We ran Meep, on r²SCAN with the gap of HSE06 on orthorhombic RuGaAl in Fdd2 and found that its wire-grid extinction ratio at 365 nm is 45.5 dB and its wire-grid transmittance at 365 nm is 61 %.

When tetragonal Ba2O in P4/nmm is calculated with Meep, on r²SCAN, the wire-grid extinction ratio at 365 nm is 0.7 dB and the wire-grid transmittance at 365 nm is 43 %.